First-principles data

compound	space group	case	method	remark	result
AgO	I4₁/a	free carriers (electrons)	HSE06 with spin–orbit coupling	-	S (600 K, doping 1e+18 cm⁻³) -681 μV/K; S (600 K, doping 1e+19 cm⁻³) -488 μV/K; S (600 K, doping 1e+20 cm⁻³) -291 μV/K; S (600 K, doping 1e+21 cm⁻³) -108 μV/K
PbTe₂	Pa-3	hole-type charge carriers	r²SCAN with spin–orbit coupling	The undoped crystal's own electrons and holes change the coefficient by 10 μV/K or more up to 10¹⁹ per cm³ at 300 K, up to 10¹⁹ at 600 K and up to 10²⁰ at 900 K, and the second set's often at heavier doping and lower temperature too. Those values hang on the gap, and on giving electrons and holes the same relaxation time. r2SCAN can close a real gap. HSE06 gives these bands no gap	S (600 K, doping 1e+18 cm⁻³) 33 μV/K; S (600 K, doping 1e+19 cm⁻³) 62 μV/K; S (600 K, doping 1e+20 cm⁻³) 86 μV/K
Pb2CdUO6	P21/c	electrons	HSE06 with spin–orbit coupling	The electrons are so heavy that they may hop rather than move in bands, which the calculation assumes	S (600 K, doping 1e+18 cm⁻³) -805 μV/K; S (600 K, doping 1e+19 cm⁻³) -606 μV/K; S (600 K, doping 1e+20 cm⁻³) -408 μV/K; S (600 K, doping 1e+21 cm⁻³) -208 μV/K
CaZr₄(PO₄)₆	R-3	free carriers (electrons)	r²SCAN with spin–orbit coupling	The electrons are so heavy that they may hop rather than move in bands, which the calculation assumes	S (600 K, doping 1e+18 cm⁻³) -761 μV/K; S (600 K, doping 1e+19 cm⁻³) -562 μV/K; S (600 K, doping 1e+20 cm⁻³) -363 μV/K; S (600 K, doping 1e+21 cm⁻³) -157 μV/K
Cd4ZnS5	R3m	electrons	HSE06 with spin–orbit coupling	-	S (600 K, doping 1e+18 cm⁻³) -364 μV/K; S (600 K, doping 1e+19 cm⁻³) -178 μV/K; S (600 K, doping 1e+20 cm⁻³) -57 μV/K
K₂Na₄Be₂O₅	P4₂/mnm	hole-type charge carriers	HSE06 with spin–orbit coupling	The holes are so heavy that they may hop rather than move in bands, which the calculation assumes	S (600 K, doping 1e+18 cm⁻³) 819 μV/K; S (600 K, doping 1e+19 cm⁻³) 620 μV/K; S (600 K, doping 1e+20 cm⁻³) 422 μV/K; S (600 K, doping 1e+21 cm⁻³) 218 μV/K
HfZrO₄	I4₁/a	hole-type charge carriers	r²SCAN with spin–orbit coupling	-	S (600 K, doping 1e+18 cm⁻³) 865 μV/K; S (600 K, doping 1e+19 cm⁻³) 667 μV/K; S (600 K, doping 1e+20 cm⁻³) 468 μV/K; S (600 K, doping 1e+21 cm⁻³) 273 μV/K
Ca₃GaAs₃	Pnma	hole-type charge carriers	r²SCAN with spin–orbit coupling	The undoped crystal's own electrons and holes change the coefficient by 10 μV/K or more up to 10¹⁹ per cm³ at 900 K, and the second set's often at heavier doping and lower temperature too. Those values hang on the gap, and on giving electrons and holes the same relaxation time. r2SCAN usually makes a gap too narrow. HSE06 gives these bands a gap of 0.95 eV	S (600 K, doping 1e+18 cm⁻³) 500 μV/K; S (600 K, doping 1e+19 cm⁻³) 314 μV/K; S (600 K, doping 1e+20 cm⁻³) 155 μV/K; S (600 K, doping 1e+21 cm⁻³) 46 μV/K
Ca₃(AsO₄)₂	R-3m	free carriers (electrons)	HSE06 with spin–orbit coupling	-	S (600 K, doping 1e+18 cm⁻³) -474 μV/K; S (600 K, doping 1e+19 cm⁻³) -279 μV/K; S (600 K, doping 1e+20 cm⁻³) -111 μV/K
CaSeO₄	Cmce	hole-type charge carriers	r²SCAN with spin–orbit coupling	-	S (600 K, doping 1e+18 cm⁻³) 794 μV/K; S (600 K, doping 1e+19 cm⁻³) 596 μV/K; S (600 K, doping 1e+20 cm⁻³) 398 μV/K; S (600 K, doping 1e+21 cm⁻³) 207 μV/K
Rb₂Pb(SeO₄)₂	R-3m	free carriers (electrons)	HSE06 with spin–orbit coupling	-	S (600 K, doping 1e+18 cm⁻³) -603 μV/K; S (600 K, doping 1e+19 cm⁻³) -406 μV/K; S (600 K, doping 1e+20 cm⁻³) -219 μV/K; S (600 K, doping 1e+21 cm⁻³) -85 μV/K
In₃AlP₄	P-43m	free carriers (electrons)	r²SCAN with spin–orbit coupling	-	S (600 K, doping 1e+18 cm⁻³) -343 μV/K; S (600 K, doping 1e+19 cm⁻³) -166 μV/K; S (600 K, doping 1e+20 cm⁻³) -110 μV/K
hexagonal RbZnF3	P63/mmc	holes	HSE06 with spin–orbit coupling	The holes are so heavy that they may hop rather than move in bands, which the calculation assumes	S (600 K, doping 1e+18 cm⁻³) 843 μV/K; S (600 K, doping 1e+19 cm⁻³) 644 μV/K; S (600 K, doping 1e+20 cm⁻³) 446 μV/K; S (600 K, doping 1e+21 cm⁻³) 244 μV/K
AgPSe₃F₆	C2/m	hole-type charge carriers	HSE06 with spin–orbit coupling	-	S (600 K, doping 1e+18 cm⁻³) 731 μV/K; S (600 K, doping 1e+19 cm⁻³) 533 μV/K; S (600 K, doping 1e+20 cm⁻³) 337 μV/K; S (600 K, doping 1e+21 cm⁻³) 156 μV/K
CuHg₂InS₄	Pmn2₁	hole-type charge carriers	r²SCAN with spin–orbit coupling	The undoped crystal's own electrons and holes change the coefficient by 10 μV/K or more up to 10¹⁹ per cm³ at 300 K, up to 10²⁰ at 600 K and up to 10²⁰ at 900 K, and the second set's often at heavier doping and lower temperature too. Those values, of which some even have their sign reversed, hang on the gap, and on giving electrons and holes the same relaxation time. r2SCAN usually makes a gap too narrow. HSE06 gives these bands a gap of 0.73 eV	S (600 K, doping 1e+18 cm⁻³) -77 μV/K; S (600 K, doping 1e+19 cm⁻³) -36 μV/K; S (600 K, doping 1e+20 cm⁻³) 213 μV/K; S (600 K, doping 1e+21 cm⁻³) 121 μV/K
AlTaO₄	C2/m	hole-type charge carriers	r²SCAN with spin–orbit coupling	-	S (600 K, doping 1e+18 cm⁻³) 804 μV/K; S (600 K, doping 1e+19 cm⁻³) 606 μV/K; S (600 K, doping 1e+20 cm⁻³) 408 μV/K; S (600 K, doping 1e+21 cm⁻³) 217 μV/K